Calculated properties

r2SCAN+rVV10 predicts that the reaction NH3(g) + Cl* → NH2* + HCl(g) (exchange with a surface group; the molecule's H atom bonds to the surface group's Cl atom, and the rest of the molecule stays on the surface) at a surface In atom on H-terminated InN(0001) apart from the reaction site (H coverage of 3/4 monolayer, adjacent In-H group, surface supercell of 1.30 nm²) has a zero-point correction to the adsorption energy before reaction of 0.12 eV and a zero-point correction to the reaction energy (from the separated reactants to the separated products) of -0.06 eV.